First-principles data

Formula, Space group, Theory, Enthalpy of formation [eV per atom]
Sn3SbAs, R-3m, r2SCAN+rVV10, -0.01